compound; symmetry; system; functional; remark; result
monoclinic hafnium oxide; #14; F replacing O complexed with an interstitial H atom (F_O–H_i), O site with Hf coordination number 3 and average bond distance 2.08 Å, supercell moment 0 μB for charge 0, 1 μB for charge -1; HISS; "one charge is never the lowest (negative U); this method missed its lab check"; "E(0/-) - E_VBM 6.42 eV; E_CBM - E(0/-) 0.15 eV"
ordered Hf0.5Zr0.5O2; #2; C replacing Zr (C_Zr), atomically ordered alloy; r²SCAN with HSE06 band edges; "a charge may not be stable; the host's gap may be too narrow; the carriers probably lie mostly on the host's atoms"; "E(0/-) - E_VBM 4.32 eV; E_CBM - E(0/-) 1.06 eV"
diamond (carbon); -; native C interstitial (C_i), lowest formation energy configuration for each q; DFT-HSE06; the spin is unsure; "E(0/-) - E_VBM 4.20 eV; pressure coefficient of the (0/-1) transition level relative to the valence band maximum 1 meV/GPa; linear pressure coefficient of E_CBM − ε(0/-1) 4 meV/GPa"
4H-silicon carbide; #186; As replacing Si complexed with a C vacancy (As_Si–V_C), on the hexagonal C and hexagonal Si sites, net moment 0 μB at charge +1 and 1 μB at charge 0; DFT-r2SCAN; this method missed its lab check; "E(+/0) - E_VBM 1.63 eV; E_CBM - E(+/0) 0.98 eV"